formula; symmetry; system; measured; theory; remark; result
LuSb5Y4; I4/m; -; -; r2SCAN meta-GGA; -; average DOS within approximately ±0.2 eV of the Fermi level 0.114 states/eV per atom
Fe2MnPd5Pt2; P4mm; -1.6% biaxial strain in the (001) plane; -; DFT (PBEsol); -; "average DOS within approximately ±0.2 eV of the Fermi level 1.027 states/eV per atom; spin polarisation of the electronic states near the Fermi level -23.86 %; highest spin magnetic moment among all atomic sites 3.659 Bohr magnetons; average of the two in-plane principal stresses (tension taken as positive) -4.132 GPa"
MoSe2Ta2Te4; P3m1; -; -; r²SCAN+rVV10; -; average DOS within approximately ±0.2 eV of the Fermi level 0.668 states/eV per atom
Cu5Mo; P-62m; -; -; TM; -; average DOS within approximately ±0.2 eV of the Fermi level 0.507 states/eV per atom
Co5MoNbW; Amm2; -; -; DFT (PBEsol); -; "average DOS within approximately ±0.2 eV of the Fermi level 1.030 states/eV per atom; spin polarisation of the electronic states near the Fermi level 6.89 %; Hill shear modulus 110.1 GPa; E_VRH 290.7 GPa; highest spin magnetic moment among all atomic sites 0.468 Bohr magnetons; ν (Hill average) 0.320"
SnGe4C; Cm; -1.5% uniaxial strain along [001], other dimensions held; -; LAK; -; average DOS within approximately ±0.2 eV of the Fermi level 0.081 states/eV per atom
Se2Ti; P6_3mc; -3% biaxial strain in the (0001) plane; -; r²SCAN+D3(BJ); -; "average DOS within approximately ±0.2 eV of the Fermi level 0.282 states/eV per atom; strain energy 19.40 meV atom⁻¹; average of the two in-plane principal stresses (tension taken as positive) -4.390 GPa"
V5Pd; P4/mmm; -; -; DFT (PBEsol); -; average DOS within approximately ±0.2 eV of the Fermi level 1.117 states/eV per atom
CaNi3Si2; P6/mmm; -2% biaxial strain in the (10-10) plane; -; WC; -; average DOS within approximately ±0.2 eV of the Fermi level 0.607 states/eV per atom
CoMn2Ni6; C2/m; on the lattice of CoPd2Ni6; -; DFT (PBEsol); -; "average DOS within approximately ±0.2 eV of the Fermi level 1.327 states/eV per atom; spin polarisation of the electronic states near the Fermi level -22.99 %; highest spin magnetic moment among all atomic sites 3.109 Bohr magnetons"
Cu2Ga5Ti; I4/mmm; +1% biaxial strain in the (001) plane; -; AM05; -; average DOS within approximately ±0.2 eV of the Fermi level 0.309 states/eV per atom
S3V; Cmcm; at 1 GPa; -; TPSS; -; average DOS within approximately ±0.2 eV of the Fermi level 0.339 states/eV per atom
BaLaPt; P4/nmm; on the lattice of BaCaPt; -; BLYP; doubtful; average DOS within approximately ±0.2 eV of the Fermi level 1.253 states/eV per atom
CuFeHf2; P4/mmm; -; -; r2SCAN meta-GGA; -; "average DOS within approximately ±0.2 eV of the Fermi level 0.607 states/eV per atom; average Fermi velocity 3.592 10⁵ m/s; Hill shear modulus 65.16 GPa; E_VRH 171.9 GPa; elastic tensor component C11 260.0 GPa; elastic tensor component C12 100.5 GPa"
GaMgZn2; Pmma; -; -; r²SCAN+SOC; -; average DOS within approximately ±0.2 eV of the Fermi level 0.294 states/eV per atom
CdHgSeTe; P4/mmm; -; -; DFT (PBEsol); -; "average DOS within approximately ±0.2 eV of the Fermi level 0.380 states/eV per atom; average Fermi velocity 6.815 10⁵ m/s"
OsPt3Si4Y2; P-4m2; +2.4% biaxial strain in the (001) plane; -; DFT (PBEsol); -; "average DOS within approximately ±0.2 eV of the Fermi level 0.314 states/eV per atom; strain energy 15.62 meV atom⁻¹; average of the two in-plane principal stresses (tension taken as positive) 6.147 GPa"
YPd4Cu2Si; R-3m; +1.5% biaxial strain in the (0001) plane, other dimensions held; -; v2-sregTM; -; average DOS within approximately ±0.2 eV of the Fermi level 0.478 states/eV per atom
FeS3U; Cmcm; +2.4% uniaxial strain along [001]; -; DFT (PBEsol); -; "average DOS within approximately ±0.2 eV of the Fermi level 1.401 states/eV per atom; spin polarisation of the electronic states near the Fermi level 88.90 %; highest spin magnetic moment among all atomic sites 1.659 Bohr magnetons; strain energy 3.519 meV atom⁻¹; stress along the uniaxial loading direction (positive for tension) 2.753 GPa"
Al2BaCa2Cu2; R-3m; -; -; DFT (PBEsol); -; average DOS within approximately ±0.2 eV of the Fermi level 0.772 states/eV per atom
Ag7Ga2; P-3m1; -; -; TPSS; -; average DOS within approximately ±0.2 eV of the Fermi level 0.275 states/eV per atom
SbGa4NAs4; R3m; -; -; DFT (PBEsol); -; average DOS within approximately ±0.2 eV of the Fermi level 0.030 states/eV per atom
BeCuHgSe3; Imm2; -; -; HSE06 hybrid DFT; -; average DOS within approximately ±0.2 eV of the Fermi level 0.206 states/eV per atom
TiTaFeCo; F-43m; -3% biaxial strain in the (001) plane, other dimensions held; -; r2SCAN meta-GGA; -; "average DOS within approximately ±0.2 eV of the Fermi level 0.615 states/eV per atom; average Fermi velocity 3.568 10⁵ m/s; spin polarisation of the electronic states near the Fermi level 60.23 %; highest spin magnetic moment among all atomic sites 1.321 Bohr magnetons; local orbital moment on the most magnetic species 0.058 Bohr magnetons; strain energy 35.86 meV atom⁻¹"
AgCuNiSn; Pmmm; -; -; DFT (PBEsol); -; "average DOS within approximately ±0.2 eV of the Fermi level 0.441 states/eV per atom; average Fermi velocity 6.816 10⁵ m/s"
Sc2Cu6Ge; C2/m; -; -; OFR2; -; average DOS within approximately ±0.2 eV of the Fermi level 0.513 states/eV per atom
1T-TaS2; P-3m1; -2.25% uniaxial strain along [11-20]; -; DFT-LDA; -; "average DOS within approximately ±0.2 eV of the Fermi level 0.462 states/eV per atom; average Fermi velocity 5.709 10⁵ m/s"
Cl6Cs2NaTi; Fm-3m; at 6 GPa; -; DFT-LDA; doubtful: the average over energy may be far from the value at the Fermi level itself, and can even change the other way; average DOS within approximately ±0.2 eV of the Fermi level 0.671 states/eV per atom
FeTe; Fm-3m; -; FeTe (P4/nmm): ordered moment 2 μB (for Fe, approximate value, slight excess Fe, neutron diffraction); TASK; not the ground state; "average DOS within approximately ±0.2 eV of the Fermi level 1.686 states/eV per atom; average Fermi velocity 2.233 10⁵ m/s; spin polarisation of the electronic states near the Fermi level -78.46 %; highest spin magnetic moment among all atomic sites 3.390 Bohr magnetons"
CuInPd2; P4/mmm; -; -; vdW-DF-C09; -; "average DOS within approximately ±0.2 eV of the Fermi level 0.211 states/eV per atom; average Fermi velocity 5.950 10⁵ m/s"
AgAlLaPb2; I-4m2; -; -; HSE06 hybrid DFT; -; average DOS within approximately ±0.2 eV of the Fermi level 0.284 states/eV per atom
HfNb2P; Cmcm; at 20 GPa; -; DFT (PBEsol); -; average DOS within approximately ±0.2 eV of the Fermi level 0.481 states/eV per atom